First-principles data

[vdW-DF-cx+U] CoPtF6 [R-3], at 3 GPa: calculated Eg = 2.24 eV
[hybrid DFT (HSE06)] YPt₃P [P4mm], -3% biaxial strain parallel to (001), zero out-of-plane strain: calculated Eg = 0.00 eV
[hybrid DFT (HSE06)] ordered HgSe₀.₅Te₀.₅ [Pmc2₁], at the lattice parameters of Cd₂SeTe: calculated Eg = 0.00 eV
[r²SCAN-L] Pd₂Au₂Zn [I4/mmm]: calculated Eg = 0.00 eV
[HISS] Cr3Si-type Mo₃Sn, ε_biax = -2% in the (001) plane: calculated Eg = 0.00 eV
[r²SCANh] Au2ZnGeS4 [I-42m], on the lattice of Ag2ZnGeS4: calculated Eg = 0.66 eV
[DFT (r2SCAN)] ordered Cd₀.₂Zn₀.₈S₀.₈Se₀.₂ [I4̄m2]: calculated Eg = 2.09 eV
[mBEEF] cadmium tin diarsenide (CdSnAs₂) [P4̄m2], ε_biax = +1.2% in the (001) plane: calculated Eg = 0.00 eV [experiment: unstrained CdSnAs2 (chalcopyrite, I-42d): band gap 0.26 eV (0 K)]
[GW (G0W0 from r²SCAN)] BaVSbO₆ [P312]: calculated Eg = 3.32 eV
[CAM-B3LYP] ordered Mg₀.₂₅Zn₀.₇₅WO₄ [P2]: calculated Eg = 7.60 eV
[mTASK] ZnSc₂ZrN₄ [I4̄]: calculated Eg = 3.85 eV
[DFT (PBEsol)] dolomite-type SrMgC₂O₆, ε_biax = +2% in the (0001) plane: calculated Eg = 4.97 eV
[DFT (r2SCAN)] ordered Sc₀.₅Al₀.₅N [I4₁/amd], ε_biax = +0.75% in the (001) plane: calculated Eg = 1.38 eV
[hybrid DFT (HSE06)] NbMoN2 [Pnnm]: calculated Eg = 0.00 eV
[r²SCAN+D3(BJ)-ATM] ordered Zr₁.₅Ti₀.₅N₂O [Amm2]: calculated Eg = 1.58 eV
[DD-PBE0] GaAl₃BP₅ [R3m], ε_biax = -1% in the (0001) plane: calculated Eg = 1.70 eV
[N12-SX] ordered GaSb₀.₇₅As₀.₂₅ [P3m1]: calculated Eg = 0.00 eV [experiment: GaSb0.75As0.25 (alloy, F-43m): band gap 0.68 eV (polycrystal, 300 K, optical)]
[DFT (r2SCAN)] dicesium pentafluoroaluminate (Cs₂AlF₅) [P4/mmm]: calculated Eg = 6.63 eV
[DFT (r2SCAN)] Mg₂Pd₃Zn [P4/mmm]: calculated Eg = 0.00 eV
[HISS+SOC] InGaTe [P3m1], -1% axial strain in the [0001] direction: calculated Eg = 0.00 eV
[sX-LDA] AlBNAs [Amm2]: calculated Eg = 1.92 eV
[WC] MgCdZn2 [I-4m2]: calculated Eg = 0.00 eV
[vdW-DF3-opt1] strontium dioxide (SrO₂) [Cmcm] (remark: doubtful: it relaxed to a cell whose proportions differ from the given one's by over 8%): calculated Eg = 2.43 eV
[HISS] TiNbGe [Pmm2]: calculated Eg = 0.00 eV